Calculated properties

r²SCAN run on ZrPbCa₂O₆ [P2₁/c, No. 14], neutral oxygen vacancy defect (Vac_O), O-rich growth conditions finished: ΔEf = 3.0 eV
HSE run on Zn8P2SeS3Br2 [P1] finished: V/N = 22 A^3/atom
r²SCAN+U run on Mo₂WO₆ [I4/m, No. 87] finished: ⟨γ⟩_Wulff = 0.92 J/m^2, dominant facet family's share of the equilibrium crystal shape (ECS) area = 30 %, ECS flatness = 1, elongation of the Wulff shape = 1.53, sphericity of the Wulff shape = 0.93, E_form (5 nm NP) = -1.890 eV per atom
r²SCAN+rVV10 run on Ag2PbBeS4 [I-4], neutral Ag vacancy finished: net moment change per monovacancy (ΔM_vac) = 0.00 Bohr magnetons